At the HSE06 level, Cd1 Mg1 O4 Zn2 (space group Pmn2$_1$) shows a calculated E$_g$ (direct) of 2.64 eV, a calculated band gap in the presence of spin-orbit coupling of 2.64 eV, a density ρ of 5.35 g/cc and a decomposition energy ΔE$_d$ (compound minus competing phases) of 31 meV per atom.